When monoclinic ZnV3O13P3 (space group P2_1/m, No. 11) is calculated with DFT-HSE06, the calculated minimum direct band gap is 2.57 eV.